CHGNet 0.3.0+D3(BJ) (machine-learned potential) run on hexagonal SeTeW [No. 186], two-dimensional crystal, 2 ML finished: cleavage energy = 0.63 J m-2
LDA run on 3R graphite (C), two-dimensional crystal, 1L nanosheet finished: cleavage energy = 0.14 J m-2
PBE+D3(BJ) run on rhombohedral MoSeTe [No. 160], two-dimensional crystal, 1L nanosheet finished: cleavage energy = 0.59 J m-2
optB86b-vdW run on trigonal GeSe2 [No. 164], two-dimensional crystal, 4 ML finished: cleavage energy = 0.38 J m-2
SevenNet-0+D3(BJ) (machine-learned potential) run on MgAl2H8 [P-3m1], sheet, 1 layer finished: cleavage energy = 0.37 J m-2
PET-MAD-S 1.6+D3(BJ) (machine-learned potential) run on rhombohedral InSbSe3 [No. 160], two-dimensional crystal, 1L nanosheet finished: cleavage energy = 0.40 J m-2
PBE run on hexagonal Se2Ta [No. 194], two-dimensional crystal, 5 ML (remark: doubtful: it includes the strain energy of another functional's geometry) finished: cleavage energy = -0.09 J m-2
PBE+D3(BJ) run on trigonal MoSTe [No. 164], two-dimensional crystal, 3 ML finished: cleavage energy = 0.60 J m-2